Computed values

With r²SCAN, we obtain for Sc4RuGa3 in Pmm2 a Ga 4p electron count per atom (filled states) of 2.5 and a gallium 4p band centre (filled states only, Fermi level at zero) of -2.45 eV. Calculations on Mg3Pt2Sn in Pmc21 with r²SCAN yield a Pt 5d electron count per atom (filled states) of 9.4, a platinum 5d band centre (filled states only, Fermi level at zero) of -3.47 eV, a Sn 5s electron count per atom (filled states) of 1.6, a tin 5s band centre (filled states only, Fermi level at zero) of -7.57 eV, a Sn 5p electron count per atom (filled states) of 3.1 and a tin 5p band centre (filled states only, Fermi level at zero) of -3.63 eV.